At the PET-OMat-S (machine-learned potential) level, 4H-zinc(II) sulfide (P63mc) ((0001) plane strained biaxially by +1.2%) shows an E(ε) − E(0) of 2.670 meV/atom and an average in-plane stress (tensile positive) of 1.725 GPa. According to DFT (PBEsol), AlSiCN (P3m1) (-0.8% uniaxial strain along [11-20]) has an E(ε) − E(0) of 0.867 meV/atom and a σ_uniaxial (tensile > 0) of -3.252 GPa. At the r2SCAN meta-GGA level, InSnF5 (Immm) ((001) plane strained biaxially by -0.75%) shows an E(ε) − E(0) of 0.760 meV/atom and an average in-plane stress (tensile positive) of -0.809 GPa. According to r2SCAN meta-GGA, bismuth oxyselenide (I4/mmm) (-0.5% strain applied along the [100] axis) has an E(ε) − E(0) of 0.175 meV/atom and a σ_uniaxial (tensile > 0) of -0.621 GPa. According to MS1, lanthanum oxyselenide (I4/mmm) ((001) plane strained biaxially by -0.5%) has an E(ε) − E(0) of 0.687 meV/atom and an average in-plane stress (tensile positive) of -0.919 GPa. According to MACE-MPA-0 (machine-learned potential), Pb4CdSTe4 (R-3m) ([1-100] axis strained by +3%, remaining dimensions unchanged) has an E(ε) − E(0) of 4.931 meV/atom and a σ_uniaxial (tensile > 0) of 1.506 GPa. According to r2SCAN meta-GGA, K2NaLiSSe (Pmm2) (+1% (100) biaxial strain, out-of-plane dimension fixed) has an E(ε) − E(0) of 0.984 meV/atom and an average in-plane stress (tensile positive) of 0.602 GPa. According to r²SCAN+rVV10, H6O2ICl (R3m) (-3% biaxial strain in the (0001) plane) has an E(ε) − E(0) of 2.645 meV/atom and an average in-plane stress (tensile positive) of -0.963 GPa. At the r²SCAN+D3(BJ)-ATM level, wurtzite beryllia (P63mc) ([1-100]–[11-20] shear strain: +2.25%) shows an E(ε) − E(0) of 1.822 meV/atom and a τ of 3.813 GPa. According to MACE-MPA-0 (machine-learned potential), ZrGe2O6 (P-31m) (+2.25% shear strain between [11-20] and [0001]) has an E(ε) − E(0) of 2.134 meV/atom and a τ of 2.804 GPa. At the DFT (PBEsol) level, aluminium phosphide (P42/mnm) (+3% strain applied along the [001] axis) shows an E(ε) − E(0) of 6.957 meV/atom and a σ_uniaxial (tensile > 0) of 3.471 GPa. At the PET-MAD-S 1.6 (machine-learned potential) level, NaCl-type strontia ([111] axis strained by -2.4%, remaining dimensions unchanged) shows an E(ε) − E(0) of 5.148 meV/atom and a σ_uniaxial (tensile > 0) of -3.961 GPa. At the DFT (PBEsol) level, K2BaMo2O8 (R-3m) (+1% strain applied along the [1-100] axis) shows an E(ε) − E(0) of 0.186 meV/atom and a σ_uniaxial (tensile > 0) of 0.353 GPa. At the r2SCAN meta-GGA level, CdSiN2 (I-42d) (+2.4% (001) biaxial strain, out-of-plane dimension fixed) shows an E(ε) − E(0) of 17.38 meV/atom and an average in-plane stress (tensile positive) of 9.342 GPa. According to PBEsol+D3(BJ), BeS (P-3m1) (-2% biaxial strain in the (0001) plane) has an E(ε) − E(0) of 8.687 meV/atom and an average in-plane stress (tensile positive) of -4.872 GPa. According to SevenNet-l3i5 (machine-learned potential), MnAl (Pm-3m) (+2% biaxial strain in the (111) plane, other dimensions held) has an E(ε) − E(0) of 7.954 meV/atom and an average in-plane stress (tensile positive) of 4.639 GPa. According to MACE-MPA-0 (machine-learned potential), Si4C3Ge (P-43m) ((001) plane strained biaxially by -1.5%) has an E(ε) − E(0) of 4.017 meV/atom and an average in-plane stress (tensile positive) of -3.357 GPa. At the MACE-MPA-0 (machine-learned potential) level, antiperovskite Ti3InN (+1.5% strain applied along the [001] axis) shows an E(ε) − E(0) of 1.492 meV/atom and a σ_uniaxial (tensile > 0) of 2.136 GPa. According to MACE-MPA-0 (machine-learned potential), Ca2LaTaO6 (R-3) ((0001) plane strained biaxially by -0.8%) has an E(ε) − E(0) of 1.649 meV/atom and an average in-plane stress (tensile positive) of -2.256 GPa. At the DFT (PBEsol) level, Sc2InAl2N5 (C2/m) ((001) plane strained biaxially by -1%) shows an E(ε) − E(0) of 2.858 meV/atom and an average in-plane stress (tensile positive) of -4.520 GPa. At the r²SCAN+D4 level, Ba4SeTe3 (Pmmm) ((001) plane strained biaxially by -2.4%) shows an E(ε) − E(0) of 16.69 meV/atom and an average in-plane stress (tensile positive) of -1.674 GPa. At the r²SCAN+D4 level, CuInSiS4 (I-4) (+1% (001) biaxial strain, out-of-plane dimension fixed) shows an E(ε) − E(0) of 1.306 meV/atom and an average in-plane stress (tensile positive) of 0.955 GPa. At the r2SCAN meta-GGA level, GePb2Si2C4Sn (P1) (+0.5% strain applied along the [001] axis) shows an E(ε) − E(0) of 0.275 meV/atom and a σ_uniaxial (tensile > 0) of 1.082 GPa. According to DFT-LDA, BiTeF (P3m1) (+0.8% strain applied along the [11-20] axis) (remark: doubtful: it relaxed to a cell whose proportions differ from the given one's by over 8%) has an E(ε) − E(0) of 0.288 meV/atom and a σ_uniaxial (tensile > 0) of 0.497 GPa.